formula & symmetry & system & method & conduction-band effective mass [m₀] \\
\hline
Cu2ZnSiS2Se2 & Fmm2, #42 & at 8 gigapascals & MS2 & 0.20 \\